crystal & space group & case & method & remark & result \\
\hline
wurtzite AlN with Mg on 16.7% of the cation sites and Sn on 16.7% of the cation sites & - & stress-free, one quasi-random Al32Mg8Sn8N48 cell & r2SCAN+rVV10 & - & open-circuit LA velocity along c, vL^D 9.10 km/s \\
clean TiN (100) facet & - & reaction [C5H7O2]* + MoOCl4 → Cl* + [C5H7O2]MoOCl3* at a full inhibitor layer of acetylacetone (enol) (bound by Hacac → C5H7O2* + ½ H2; 3.4 per nm²), 1.78 nm² supercell & rev-vdW-DF2//r2SCAN+rVV10 & not checked against measurements; in the adsorbed product the ligand only bridges to the surface & E(adsorbed products) − E(separated reactants) 0.40 eV \\
substitutional silver on an titanium site in a-Ti38B25N37 & - & averaged over the different sites & r2SCAN & not checked against measurements; a learned potential made the glass; only 1 site gave a value; sites were chosen for an easy hop of the host's atom & Em (hop into adjacent Ti vacancy) 0.24 eV; difference in vacancy-mediated diffusion activation energy from Ti self-diffusion, taken as barrier difference less vacancy binding energy -0.86 eV \\
a shorted capacitor of polar (Pca21) HfO2 (001) between W-ended WN(0001) electrodes & - & 8 cation planes thick, NiAs-type WN strained to fit the film, abrupt single-domain model, polarization counted from cubic fluorite & RPBE on r2SCAN+rVV10 geometries & the same calculation in r2SCAN+rVV10 missed its lab check; the electrode is strained by up to 6.7%; includes any change in the interface's bonding & ΔφBn on switching P from pointing toward the electrode to pointing away from it -0.40 eV \\
the gas-phase dissociative ionization e⁻ + GeH2(OMe2) → GeH2 + Me2O⁺ + 2 e⁻ & - & - & PBE0-D3(BJ)//ωB97X-D3(BJ) & not checked against measurements & thermochemical threshold at 0 K 10.28 eV \\
one W atom on free-standing pristine monolayer 1H-WSe2, at 4% biaxial tension & - & at the transition state for passing through & r2SCAN+rVV10 & the top is a crossing of two electronic states & atom-to-midplane distance of the sheet 2.80 Å; electrons lost by W according to Bader charge analysis 0.67 e; nearest-neighbour W–Se distance 2.49 Å; d_min(W-W) 2.77 Å; structural deformation energy of the sheet 0.45 eV \\
a Si dangling bond (backed by two O and one Si) near the interface of SiO2 on Si0.75Ge0.25(110) strained to Si & - & 1.4 Å into the amorphous SiO2 from interface 1, total charge 0, reaction: Si• + H2O → Si-OH + H & r2SCAN & one path at one site in one model; the released atom ends up bonded, not free; an end point may not be fully relaxed; more than one step, with one saddle converged; not checked against measurements & activation energy for the reverse reaction, Ea,r 1.07 eV \\
AlIn3As4 & P-43m & Ru_Al, atomically ordered alloy & r2SCAN+rVV10 & the spin is unsure & number of unpaired electrons (q = +1) 0.0; number of unpaired electrons (q = 0) 1; μ_Ru in the PAW sphere at defect charge state q = 0 0.54 μB \\
amorphous HfO2 with 6.7 OH per nm² & - & reaction O-H* + Hf(NMe2)4 → O-Hf(NMe2)3* + HNMe2 (Hf(NMe2)4 = tetrakis(dimethylamido)hafnium) at a full inhibitor layer of 1,2,4-triazole (bound by triazole + OH* → C2H2N3* + H2O; 4.2 per nm²), less one molecule per cell,, 1.19 nm² cell & rev-vdW-DF2//r2SCAN+rVV10 & not checked against measurements; one patch of a glass that a learned potential made & E(adsorbed products) − E(separated reactants) -1.40 eV; overall energy change of reaction from isolated reactants to isolated products -1.12 eV \\
adsorbed NH + adsorbed O → adsorbed OH + adsorbed N over Ru(10-11) & - & - & r2SCAN+rVV10//rev-vdW-DF2 & the same calculation in rev-vdW-DF2 missed its lab check & transition-state energy relative to the separately adsorbed reactants 1.49 eV \\
β-Si3N4 & - & Fe_i, charge 0, spin 1, about S6 symmetry, nucleus: N with 3 Si at 1.74 to 1.75 Å, 2.48 Å from the atom with the most spin, mean of 6 alike & r2SCAN on HSE06 geometries & in a test radical the isotropic part was over 25% off the all-electron value & isotropic part of the nitrogen-14 hyperfine tensor 2.43 MHz; axial part b of the ¹⁴N hyperfine interaction (A∥ = a_iso + 2b) 0.72 MHz \\
H-passivated diamond(111) with a single H on each top-layer C & - & band of the C-H stretch of CH bonded to three C (3 modes per cell) at the reacting site after the step C-H* + SiMe3(NMe2) → C-SiMe3* + HNMe2, cell area 0.9 nm² & rev-vdW-DF2 & the product may have lower forms & harmonic freq. (intensity-weighted avg.) 3046 1/cm \\
fluorinated monoclinic ZrO2(-111), with 18.0 F per nm² & - & in a rebuilt form of the surface, 1.33 nm² cell & HSE06-D3(BJ)//r2SCAN+rVV10 & the surface has many rebuilt forms, and lower ones may exist; the surface is metastable, as it has a lower form & valence band maximum of the slab relative to vacuum -10.63 eV; slab EC relative to the vacuum level -4.86 eV \\
bond-breaking step that turns adsorbed C2H5 into adsorbed CH3CH plus hydrogen adatom on Co/Si-terminated CoSi2(110) & - & - & harmonic transition-state theory on optB88-vdW//rev-vdW-DF2 & the same calculation in rev-vdW-DF2 missed its lab check on barriers & log10 k_fwd (s⁻¹) at 200 °C 6.9; log10 k_fwd (s⁻¹) at 300 °C 7.9; log10 k_fwd (s⁻¹) at 400 °C 8.6; log10 of the reverse rate constant in s⁻¹ at 300 °C, per site at unit coverages 7.6 \\
argon–manganese neutral-atom pair in isolation & - & state: lowest found, energy reference: free atoms & scalar-relativistic ωB97M-V & not checked against measurements & interaction energy at a separation of 1.8 Å 4.181 eV; interaction energy at a separation of 2 Å 2.290 eV; interaction energy at a separation of 2.2 Å 1.362 eV; interaction energy at a separation of 2.4 Å 0.852 eV; interaction energy at a separation of 2.6 Å 0.535 eV; interaction energy at a separation of 2.8 Å 0.327 eV \\
amorphous SiO2 surface bearing 4.1 OH groups per nm² & - & reaction O-H* + BuCN → O-(BuCN·H)* (BuCN = pentanenitrile), 1.45 nm² supercell & optB88-vdW//r2SCAN+rVV10 & r2SCAN+rVV10 missed its lab check on barriers; a lower path may exist; one patch of a glass that a learned potential made; the slab has a lower form & reaction barrier from the adsorbed state 1.91 eV; apparent barrier (transition state vs. separated reactants) 0.46 eV \\